Simulation summary

At the r²SCAN level, Pd₅NiMn₂ (space group #139) shows an interband ε2 (0.5 eV) of 35, an interband ε2 (0.75 eV) of 31, an interband ε2 (1 eV) of 24, an interband ε2 (1.25 eV) of 22, an interband ε2 (1.5 eV) of 21 and an interband ε2 (2 eV) of 21.
According to r²SCAN, MgScY (space group #107) has an interband ε2 (0.5 eV) of 60, an interband ε2 (0.75 eV) of 40, an interband ε2 (1 eV) of 30, an interband ε2 (1.25 eV) of 23, an interband ε2 (1.5 eV) of 17 and an interband ε2 (2 eV) of 22.
At the r²SCAN level, CoHfB₃ (space group #63) shows an interband ε2 (3 eV) of 14 and an interband ε2 (5 eV) of 8.5.
According to r2SCAN+rVV10, AgSn3Te4 (space group I4/mmm) has an interband ε2 (0.5 eV) of 46, an interband ε2 (0.75 eV) of 19, an interband ε2 (1 eV) of 17, an interband ε2 (1.25 eV) of 32, an interband ε2 (1.5 eV) of 41 and an interband ε2 (2 eV) of 36.
At the r²SCAN level, Zn₄Au₃MgCa₂ (space group #115) shows an interband ε2 (0.5 eV) of 91, an interband ε2 (0.75 eV) of 50, an interband ε2 (1 eV) of 30, an interband ε2 (1.25 eV) of 23, an interband ε2 (1.5 eV) of 20 and an interband ε2 (2 eV) of 10.
According to r²SCAN, Ni₅Sc₂B₄ (space group #5) has an interband ε2 (3 eV) of 11 and an interband ε2 (5 eV) of 8.4.
At the r²SCAN level, SnIr₂Y₂ (space group #15) shows an interband ε2 (3 eV) of 14 and an interband ε2 (5 eV) of 8.0.
At the r²SCAN level, CuRuMgSc (space group #216) shows an interband ε2 (3 eV) of 12 and an interband ε2 (5 eV) of 7.9.
According to r²SCAN, ZnRu₂Sc₄ (space group #166) has an interband ε2 (3 eV) of 16 and an interband ε2 (5 eV) of 10.
At the r²SCAN level, SnGaNb₄C₂ (space group #187) shows an interband ε2 (0.5 eV) of 32, an interband ε2 (0.75 eV) of 38, an interband ε2 (1 eV) of 53, an interband ε2 (1.25 eV) of 24, an interband ε2 (1.5 eV) of 15 and an interband ε2 (2 eV) of 18.
According to r²SCAN, RhRuMn₂ (space group #123) has an interband ε2 (0.5 eV) of 99, an interband ε2 (0.75 eV) of 81, an interband ε2 (1 eV) of 44, an interband ε2 (1.25 eV) of 40, an interband ε2 (1.5 eV) of 34 and an interband ε2 (2 eV) of 21.
At the r²SCAN level, RhYGe (space group #62) shows an interband ε2 (0.5 eV) of 35, an interband ε2 (0.75 eV) of 33, an interband ε2 (1 eV) of 29, an interband ε2 (1.25 eV) of 23, an interband ε2 (1.5 eV) of 18 and an interband ε2 (2 eV) of 15.
According to r²SCAN, Pd₃NiLa₃ (space group #44) has an interband ε2 (0.5 eV) of 61, an interband ε2 (0.75 eV) of 39, an interband ε2 (1 eV) of 23, an interband ε2 (1.25 eV) of 21, an interband ε2 (1.5 eV) of 23 and an interband ε2 (2 eV) of 19.
According to r²SCAN, Ir2WAl (space group P4/mmm) has an interband ε2 (3 eV) of 20 and an interband ε2 (5 eV) of 13.
According to r²SCAN, Ti2MnAu (space group P4/mmm) has an interband ε2 (3 eV) of 15 and an interband ε2 (5 eV) of 8.6.
At the r2SCAN+rVV10 level, La₃N₂ (space group #164) shows an interband ε2 (0.5 eV) of 31, an interband ε2 (0.75 eV) of 24, an interband ε2 (1 eV) of 20, an interband ε2 (1.25 eV) of 12, an interband ε2 (1.5 eV) of 8.7 and an interband ε2 (2 eV) of 5.2.
At the r2SCAN+U+rVV10 level, CrTl₂Br₄ (space group #139) shows an interband ε2 (0.5 eV) of 3.0, an interband ε2 (0.75 eV) of 2.6, an interband ε2 (1 eV) of 0.87, an interband ε2 (1.25 eV) of 0.38, an interband ε2 (1.5 eV) of 0.17 and an interband ε2 (2 eV) of 0.33.
At the r²SCAN level, AgNdAs₂ (space group #62) shows an interband ε2 (0.5 eV) of 10, an interband ε2 (0.75 eV) of 11, an interband ε2 (1 eV) of 11, an interband ε2 (1.25 eV) of 15, an interband ε2 (1.5 eV) of 18 and an interband ε2 (2 eV) of 17.
At the r²SCAN level, Ga₂Sr₃Ge₂ (space group #71) shows an interband ε2 (3 eV) of 12 and an interband ε2 (5 eV) of 6.9.
According to r²SCAN, Au₂Ir₄B₃ (space group #38) has an interband ε2 (3 eV) of 15 and an interband ε2 (5 eV) of 9.5.
At the r²SCAN level, AgMgSr₂ (space group #123) shows an interband ε2 (3 eV) of 5.1 and an interband ε2 (5 eV) of 2.6.
At the r2SCAN+rVV10 level, Ta₂Se (space group #129) shows an interband ε2 (0.5 eV) of 56, an interband ε2 (0.75 eV) of 37, an interband ε2 (1 eV) of 33, an interband ε2 (1.25 eV) of 42, an interband ε2 (1.5 eV) of 28 and an interband ε2 (2 eV) of 15.
At the r²SCAN level, PtRh₃Ca₂Ge₄ (space group #115) shows an interband ε2 (3 eV) of 7.3 and an interband ε2 (5 eV) of 6.3.
At the r²SCAN level, Sc3Ir7Si4 (space group C2/m) shows an interband ε2 (3 eV) of 16 and an interband ε2 (5 eV) of 9.0.
According to r²SCAN, CaYRu2Si2 (space group P4mm) has an interband ε2 (3 eV) of 8.9 and an interband ε2 (5 eV) of 8.1.
At the r²SCAN level, Ta4SiC2As (space group P-6m2) shows an interband ε2 (3 eV) of 16 and an interband ε2 (5 eV) of 11.
According to r²SCAN, Zn₄Pt₁₃La₆ (space group #229) has an interband ε2 (0.5 eV) of 62, an interband ε2 (0.75 eV) of 45, an interband ε2 (1 eV) of 43, an interband ε2 (1.25 eV) of 29, an interband ε2 (1.5 eV) of 25 and an interband ε2 (2 eV) of 17.
At the r²SCAN level, Sn₃CuRh₄Sr₂ (space group #115) shows an interband ε2 (3 eV) of 10 and an interband ε2 (5 eV) of 4.1.
At the r2SCAN+rVV10 level, Bi₂Sc₃Te (space group #12) shows an interband ε2 (3 eV) of 13 and an interband ε2 (5 eV) of 7.7.
According to r2SCAN+rVV10, La₂SrGeN (space group #123) has an interband ε2 (0.5 eV) of 19, an interband ε2 (0.75 eV) of 16, an interband ε2 (1 eV) of 9.8, an interband ε2 (1.25 eV) of 6.3, an interband ε2 (1.5 eV) of 8.8 and an interband ε2 (2 eV) of 12.
According to r²SCAN, Cu₄RhZr (space group #216) has an interband ε2 (3 eV) of 11 and an interband ε2 (5 eV) of 7.1.
At the r²SCAN level, Ga₂RhV (space group #225) shows an interband ε2 (3 eV) of 10 and an interband ε2 (5 eV) of 9.4.